{"formula": "cotunnite (PbCl2)", "sg": "Pnma", "xc": "r²SCAN", "net magnetic moment μ [μB per atom]": 0.00}
{"formula": "potassium tantalum nitride KTaN2", "sg": "Pna21, No. 33", "xc": "r2SCAN+rVV10", "average volume per atom [Å³/atom]": 18.2}
{"formula": "strontium manganese hafnium oxide Sr2MnHfO6", "sg": "I4/m, No. 87", "xc": "spin-polarised G0W0 from r2SCAN (with PBEsol+U's spin-orbit coupling added)", "conduction band edge spin splitting (r2SCAN+G0W0 with SOC) [eV]": 0.00, "r2SCAN+G0W0 band gap with SOC [eV]": 3.71, "onset of unoccupied d states measured from the conduction band bottom (G0W0+SOC, r2SCAN starting point) [eV]": 0.00}
{"formula": "WRe3C", "sg": "P-6m2", "xc": "r²SCAN", "density ρ [g/cm3]": 19.13, "formation energy ΔE_cp relative to the most competing phases [meV atom⁻¹]": 91, "cohesive energy (E_coh) [eV atom⁻¹]": 7.62, "Fermi-level density of states [per eV per atom]": 0.62}